Computed values

According to harmonic transition-state theory on r2SCAN+rVV10//rev-vdW-DF2, the elementary step SiH₃CH₃* → SiH₂CH₃* + H* on the Si-terminated (210) surface of HfSi (cell with b < c < a) (remark: the same calculation in rev-vdW-DF2 missed its lab check on barriers) has a log10 of the forward rate constant in s⁻¹ (200 °C) of 11.4, a log10 of the forward rate constant in s⁻¹ (300 °C) of 11.7, a log10 of the forward rate constant in s⁻¹ (400 °C) of 11.9, a log10 of the backward rate constant in s⁻¹ (300 °C, per site at unit coverages) of 10.4 and a log10 of the reaction probability per collision from the gas (300 °C) of 0.0.
At the harmonic transition-state theory on RPBE//rev-vdW-DF2 level, the reaction Mo(cyclo[CCHCHCHCH])(Cp)* → Mo(Cp)* + cyclo[CCHCHCHCH]* on Mo(111) shows a log10 of the forward rate constant in s⁻¹ (200 °C) of 4.3, a log10 of the forward rate constant in s⁻¹ (300 °C) of 5.9, a log10 of the forward rate constant in s⁻¹ (400 °C) of 7.0 and a log10 of the backward rate constant in s⁻¹ (300 °C, per site at unit coverages) of -2.9.
According to harmonic transition-state theory on r2SCAN+rVV10//rev-vdW-DF2, the reaction cyclo[CH(O)CH2CH2CHCHCH2CH2CH]* → cyclo[C(O)CH2CH2CHCHCH2CH2CH]* + H* on Cu(111) (remark: the same calculation in rev-vdW-DF2 missed its lab check on barriers) has a log10 of the forward rate constant in s⁻¹ (200 °C) of 8.6, a log10 of the forward rate constant in s⁻¹ (300 °C) of 9.4, a log10 of the forward rate constant in s⁻¹ (400 °C) of 10.0 and a log10 of the backward rate constant in s⁻¹ (300 °C, per site at unit coverages) of 4.0.
At the harmonic transition-state theory on rev-vdW-DF2 level, Co(CH₃CH(CH₃)NCHCHNC(CH₃)CH₃)* → Co* + CH₃CH(CH₃)NCHCHNC(CH₃)CH₃* over the Al/Co-terminated CoAl (110) surface (remark: this method missed its lab check on barriers; the saddle has no imaginary mode on a rigid slab; the program warned about an electronic state) shows a log10 of the forward rate constant in s⁻¹ (200 °C) of 1.7, a log10 of the forward rate constant in s⁻¹ (300 °C) of 3.6 and a log10 of the forward rate constant in s⁻¹ (400 °C) of 5.0.